DFT results

Zn2InPN4 (Pmn21) / r2SCAN / NLO coefficient d_powder 3.90 pm/V / max. d_SHG (all polarizations parallel) 7.86 pm/V / Miller's rule coefficient Δ 0.045 pm/V
LiH2PO3 (Pna21) / r2SCAN / NLO coefficient d_powder 0.23 pm/V / max. d_SHG (all polarizations parallel) 0.46 pm/V / Miller's rule coefficient Δ 0.098 pm/V
monoclinic MoO4Tl2 (C2) / r2SCAN / NLO coefficient d_powder 2.73 pm/V / max. d_SHG (all polarizations parallel) 4.25 pm/V / Miller's rule coefficient Δ 0.079 pm/V
cubic Bi6O19Sr4 (I23) / r2SCAN / NLO coefficient d_powder 0.26 pm/V / max. d_SHG (all polarizations parallel) 0.36 pm/V / index of refraction 2.113 / Miller's rule coefficient Δ 0.006 pm/V
SrHfSi2O7 (C2) / r2SCAN / NLO coefficient d_powder 1.00 pm/V / max. d_SHG (all polarizations parallel) 1.36 pm/V / Miller's rule coefficient Δ 0.104 pm/V
MgBeS2 (I-42d) / r2SCAN / NLO coefficient d_powder 1.65 pm/V / max. d_SHG (all polarizations parallel) 2.25 pm/V / Miller's rule coefficient Δ 0.043 pm/V
BaPdWO6 (P312) / r2SCAN / NLO coefficient d_powder 2.42 pm/V / max. d_SHG (all polarizations parallel) 3.50 pm/V / Miller's rule coefficient Δ 0.036 pm/V
orthorhombic Cl4K2Zn (Pna2_1) / r2SCAN / NLO coefficient d_powder 0.02 pm/V / max. d_SHG (all polarizations parallel) 0.03 pm/V / Miller's rule coefficient Δ 0.004 pm/V
tetragonal ordered MgTe0.5S0.5 (I-42d) / r2SCAN / NLO coefficient d_powder 3.43 pm/V / max. d_SHG (all polarizations parallel) 4.69 pm/V / Miller's rule coefficient Δ 0.079 pm/V
hexagonal NH4In(C2O4)2·2H2O (P6_222) / r2SCAN+rVV10 / NLO coefficient d_powder 0.00 pm/V / max. d_SHG (all polarizations parallel) 0.00 pm/V
ScP3O9 (Cc) / r2SCAN / NLO coefficient d_powder 0.57 pm/V / max. d_SHG (all polarizations parallel) 0.92 pm/V / Miller's rule coefficient Δ 0.134 pm/V
rhombohedral Bi2S2Te (R3m) / r2SCAN / NLO coefficient d_powder 258 pm/V / max. d_SHG (all polarizations parallel) 383 pm/V / Miller's rule coefficient Δ 0.094 pm/V